First-principles data

wurtzite silicon carbide by HSE06@PBE → calculated band gap 3.20 eV [lab value: band gap 3.2 eV (2H)]
Al3Au3Zr2Sc (space group Amm2, #38), +2% biaxial strain in the (001) plane, other dimensions held by DFT (PBEsol) → calculated band gap 0.00 eV
ZrHf4BN4 (space group I4/m, #87) by SCAN+rVV10 → calculated band gap 0.00 eV
μ-Ni6Nb7, +2% uniaxial strain along [1-100], other dimensions held by DFT (PBEsol) → calculated band gap 0.00 eV
MgCdY6Si4 (space group P4/mmm) by HSE12 → calculated band gap 0.00 eV
KLaSn2O6 (space group I-42m), -1% biaxial strain in the (001) plane by HSE06@PBE → calculated band gap 3.51 eV
Hg2AgMgTe4 (space group Ama2, #40) by HSEsol → calculated band gap 0.00 eV
C3I3As3 (space group R-3c), at 3 GPa by HSE06+D3 → calculated band gap 1.62 eV
L12 PdCu3 (space group Pm-3m), +1.5% uniaxial strain along [110], other dimensions held by r2SCAN+rVV10 → calculated band gap 0.00 eV [lab value: unstrained PdCu3 (Fm-3m): band gap 0 eV (a metal, no gap)]
SrPdS2O (space group Cmcm), on the lattice of SrNiS2O by r2SCAN+rVV10 → calculated band gap 0.00 eV
TiCdN2 (space group I-42d, #122) by DD-RSH-CAM → calculated band gap 3.10 eV
dimorphite (As4S3) (space group Pnma), at 2 GPa by HSE06+D3 → calculated band gap 2.46 eV
Ca2Sr2NaB3N6 (space group Fmmm, #69) by HSE12 → calculated band gap 3.51 eV
In3GaAl2As6 (space group Cm) by TASK → calculated band gap 1.51 eV
ordered AgCNTe0.75S0.25 (space group Pm, #6), +3% biaxial strain in the (001) plane by GW (G0W0@HSE06) → calculated band gap 3.30 eV
Ni3PdPtCo5 (space group Amm2, #38) by HSE12s → calculated band gap 0.00 eV